According to PBEsol on HSE06 geometries, a nearest-neighbor Li_{Ga}–Sc_{Ga} pair in GaN (charge -1, spin 1/2, about C1 symmetry, nucleus: Ga with 4 N at 1.93 to 1.95 Å, 1.94 Å from the atom with the most spin, the lower in isotropic coupling's size of 2 such) (remark: the isotropic part lacks core polarization) has an isotropic hyperfine parameter a(⁶⁹Ga) of -71.7 MHz and a b(⁶⁹Ga) (axial hf term, A∥ = a + 2b) of -1.33 MHz.